## the reaction Al(N(CH3)2)Br* → AlBr* + N(CH3)2* on Al-terminated γ-TiAl(110)
optB88-vdW//rev-vdW-DF2 results
remark: the same calculation in rev-vdW-DF2 missed its lab check
forward barrier Ea,fwd, referenced to the adsorbed reactant: 0.91 eV

## decomposition of adsorbed MoO(C₂H₄)Cl₂ to adsorbed MoOCl₂ and adsorbed C₂H₄ on the Mo(110) surface
r2SCAN+rVV10//rev-vdW-DF2 results
remark: the same calculation in rev-vdW-DF2 missed its lab check; further bonds break past the saddle
forward barrier Ea,fwd, referenced to the adsorbed reactant: 0.71 eV

## decomposition of adsorbed CH₃C(C)CHCCH₂ to adsorbed CH₃C(C)CH and adsorbed CH₂C on the Ru(0001) surface
optB88-vdW//rev-vdW-DF2 results
remark: the same calculation in rev-vdW-DF2 missed its lab check
forward barrier Ea,fwd, referenced to the adsorbed reactant: 0.72 eV

## F-transfer step from adsorbed SiF₃ to the Rh(211) surface, SiF₃* → SiF₂* + F*
RPBE//rev-vdW-DF2 results
forward barrier Ea,fwd, referenced to the adsorbed reactant: 0.98 eV

## splitting of adsorbed CH₃CH₂CH₂CH₂ into adsorbed CH₃CH₂CH₂CH and one hydrogen adatom on the silicon-terminated (10-11) plane of hexagonal MoSi₂
RPBE//rev-vdW-DF2 results
forward barrier Ea,fwd, referenced to the adsorbed reactant: 1.00 eV

## surface decomposition of CH₃CH₂CH₂C* to CH₃CH₂CHC* + H* on the Al termination of θ-CuAl₂(001)
RPBE//rev-vdW-DF2 results
remark: the surface itself rearranges
forward barrier Ea,fwd, referenced to the adsorbed reactant: 1.25 eV

## decomposition of adsorbed SiClCH₃ to adsorbed CH₃ and adsorbed SiCl on the Ir(111) surface
RPBE//rev-vdW-DF2 results
forward barrier Ea,fwd, referenced to the adsorbed reactant: 0.65 eV

## surface dissociation step CH₂C* + * → CHC* + H* on Al/Ni-terminated NiAl(110)
RPBE//rev-vdW-DF2 results
forward barrier Ea,fwd, referenced to the adsorbed reactant: 1.11 eV